DFT results

compound; functional; remark; result
Ta2N(0001)/BaPd(010) stack; r2SCAN+rVV10; -; "work of separation W_sep 2.07 J/m^2; minimum interfacial distance 2.53 angstrom; ΔΦ (Ta2N relative to BaPd) 2.75 eV"
orthorhombic BaTiO3(100)/Cu2CdGeTe4(001) stack; r2SCAN+rVV10; -; "work of separation W_sep 0.61 J/m^2; minimum interfacial distance 1.93 angstrom; interface dipole (ID) -0.22 eV"
Tl(0001)/Mo-terminated CuAl2-structured Mo2B(001); r2SCAN+rVV10; -; "work of separation W_sep 2.11 J/m^2; metal–substrate work of adhesion Wa (not exceeding 2σ_metal) 0.94 J/m^2; equilibrium contact angle 0 deg; interface distance d_int 2.50 angstrom"
P6422 TaSi2(0001) on P4/mmm FePt(101); r2SCAN+rVV10; -; "work of separation W_sep 4.35 J/m^2; minimum interfacial distance 2.35 angstrom; ΔΦ (TaSi2 relative to FePt) -0.59 eV"
Au2O3(110)/Cu3TaSe4(100) stack; r2SCAN+rVV10; -; "work of separation W_sep 1.07 J/m^2; minimum interfacial distance 1.84 angstrom; interface dipole (ID) 1.67 eV"
Ti3O(0001)/Pd4Se(100) stack; r2SCAN+rVV10; -; "work of separation W_sep 5.40 J/m^2; minimum interfacial distance 2.54 angstrom; ΔΦ (Ti3O relative to Pd4Se) -0.17 eV"
P42/ncm AuBr(001) on P-3m1 SrMg2As2(10-11); r2SCAN+rVV10; -; "work of separation W_sep 0.27 J/m^2; minimum interfacial distance 2.83 angstrom; interface dipole (ID) 0.11 eV"
NdPt2(100)/Cu2ZnGeS4(001) stack; r2SCAN+rVV10; this method failed a lab check: work of separation; work of separation W_sep 2.05 J/m^2
Cmcm HfGe2(010) on I4/m Ba2CaWO6(110); r2SCAN+rVV10; this method failed a lab check: work of separation; work of separation W_sep 1.66 J/m^2
IrO2(100)/RbTbS2(10-14) stack; r2SCAN+rVV10; this method failed a lab check: work of separation; work of separation W_sep 1.39 J/m^2
Hf(0001)/PtCoO2(01-12) stack; r2SCAN+rVV10; -; "work of separation W_sep 4.61 J/m^2; minimum interfacial distance 2.16 angstrom; ΔΦ (Hf relative to PtCoO2) -0.44 eV"
WP2(010)/ZrS3(001) stack; r2SCAN+rVV10; this method failed a lab check: work of separation; work of separation W_sep 0.30 J/m^2
P42/mnm CoGa3(111) on P-31c Ti6O(0001); r2SCAN+rVV10; -; "work of separation W_sep 3.73 J/m^2; minimum interfacial distance 2.44 angstrom; ΔΦ (CoGa3 relative to Ti6O) 0.00 eV"
Bi4Se3(0001)/V2AlC(0001) stack; r2SCAN+rVV10; -; "work of separation W_sep 2.77 J/m^2; minimum interfacial distance 2.46 angstrom; ΔΦ (Bi4Se3 relative to V2AlC) 0.23 eV"
P-1 HfZrO4(101) [baddeleyite (-101)] on F-43m ZnTe(110); r2SCAN+rVV10; -; "work of separation W_sep 0.71 J/m^2; minimum interfacial distance 1.86 angstrom; interface dipole (ID) -0.65 eV"
Cu2SiS3(010)/TiO2(101) (I41/amd) stack; r2SCAN+rVV10; -; "work of separation W_sep 1.23 J/m^2; minimum interfacial distance 1.66 angstrom; interface dipole (ID) 0.19 eV"